Computed values

DFT-HSE06 gives the O-site N dopant in low-density a-InGaZnO₄ (5.53 g/cc) (at an O site originally bonded to Ga at 1.81 Å, Ga at 1.90 Å, In at 2.14 Å) (remark: a learned potential made the glass; not checked against measurements, and a related check on crystals missed; the RPA puts such levels lower in energy; one site in one model) a (-1/+1) charge transition level below the CBM of 0.96 eV.